First-principles data

HISS run on nitrogen substituting for oxygen in amorphous InGaZnO4 with a low density of 5.24 g/cm³, site: O, original bonds: O–Ga 1.82 Å, O–Ga 1.89 Å, O–Zn 2.03 Å (remark: a learned potential made the glass; not checked against measurements, and a related check on crystals missed; one site in one model) finished: O vacancy filling energy relative to ½N2 (q = 0 empty, q = -1 filled, EF at the CBM, negative if exothermic) = -0.98 eV, O vacancy filling energy relative to ½N2 (q = +2 empty, q = -1 filled, EF at the CBM, negative if exothermic) = -0.86 eV
r2SCAN ΔSCF on r2SCAN+rVV10 geometries run on amorphous SiO2 with 4.1 OH per nm², C atom (in C7H18NSi, which has no bond to the surface; bonded to 3 H and Si; one of 3 alike) of reacted trimethyl(pyrrolidino)silane (turned into C7H18NSi (with H from the slab, with no bond to the surface)), coverage 0.69 per nm² (remark: not checked against measurements; one small patch, and a learned potential made the glass; the surface is metastable, as it has a lower form; other products may be lower) finished: core-level C 1s binding-energy shift (relative to C bonded to 3 H and Si in gaseous SiMe3(NC4H8)) = 0.90 eV, initial-state part of the C 1s shift (relative to C bonded to 3 H and Si in gaseous SiMe3(NC4H8)) = 1.37 eV, final-state (screening) part of the C 1s shift (relative to C bonded to 3 H and Si in gaseous SiMe3(NC4H8)) = -0.47 eV